DFT results

According to HSE12, ZnCdMgTe3 in P6_3mc, no. 186 has a calculated smallest valence-to-conduction band gap at the same k-point of 2.174 eV and a reciprocal of the direction-averaged inverse hole effective mass of 0.437 m0.

According to HSE06+D3(BJ), rock-salt HgS in Fm-3m has a DOS within ~0.2 eV of EF of 0.307 states/eV per atom, an average Fermi velocity of 5.774 10⁵ m/s and a total energy with respect to the P3221 structure of 146.7 meV atom⁻¹.

According to r²SCAN, InCd2Sc3 in P4/mmm, no. 123 (+1.2% biaxial strain parallel to (100)) has a DOS within ~0.2 eV of EF of 0.850 states/eV per atom, a strain energy per atom of 1.224 meV atom⁻¹ and a direction-averaged in-plane stress σip (positive for tension) of 0.815 GPa.

According to r²SCAN, In2AlPN4 in Pm has a V/N of 13.9 Å^3/atom.

According to PET-MAD-S 1.6 (machine-learned potential), Bi2Sn3Se6 in P-31m, no. 162 has a lowest zone-centre optic mode frequency (negative when imaginary) of -49.98 cm⁻¹.

At the r²SCAN level, NiCaSi2 in R-3m, no. 166 shows an E_form of -0.60 eV/atom.

According to r2SCAN+rVV10, Zn2HgBeS3Se in Cm, no. 8 has a V/N of 20.2 Å^3/atom.

According to BEEF-vdW, Mn2TaSc2 in Cmmm, no. 65 has a magnetization M of 0.25 μB per atom.